| Compound | Space group | System | Functional | Remark | Result |
|---|---|---|---|---|---|
| Ra$_2$ZrO$_4$ | I4/mmm | neutral V$_{\mathrm{Ra}}$, 35 atoms/cell | HSE06 | - | theoretical widest gap near the Fermi level 3.908 eV; theoretical gap between filled and empty levels 0.261 eV; net spin moment of the cell 2 μB; largest spin moment on one atom 0.385 μB |
| Ti$_5$NbCo$_4$(110) slab | P4/mmm | t$_{film}$ = 6.3 Å | PBEsol+DMFT | - | largest lasting moment of a d shell in the paramagnet 0.338 μB; largest instantaneous moment of a d shell 1.806 μB; mass enhancement of the quasiparticles 1.352 |
| Sc$_6$C$_2$Bi$_3$(101) slab | I4/mmm | t$_{film}$ = 8.7 Å | HSE06 | - | density of states within about 0.2 eV of the Fermi level 0.503 states/eV per atom |
| InSiTe$_3$ | P$\bar{3}$1m | ultrathin sheet, thickness 1 layer | HSE06+D3 | - | theoretical smallest direct gap 1.538 eV |
| Cr$_4$Al | I4/m | - | PBEsol | - | theoretical band gap 0.0 eV |
| RuPt$_3$ | - | film with its surfaces parallel to the (110) planes, approximately 10 Å thick, {100} in cubic notation, with palladium replacing the outermost platinum | r2SCAN | doubtful | work function 4.9 eV |
| Ge$_5$S$_2$Se$_2$Te(010) slab | Cm | t$_{film}$ = 7.8 Å | r2SCAN | - | electron affinity 4.0 eV |
| Mg$_2$LaPt$_2$(100) slab | I4/mmm | t$_{film}$ = 8.1 Å | r2SCAN | - | work function 3.5 eV |